Simulation summary

B2GP-PLYP-D3(BJ)//ωB97X-D3(BJ) predicts that the gas-phase dissociative electron attachment e⁻ + Ni(CO)2(NH3) → Ni(CO)2⁻ + NH3 (remark: not checked against measurements; the double hybrid and the other functionals disagree; spin-contaminated) has a thermodynamic threshold (T = 0 K) of 2.52 eV.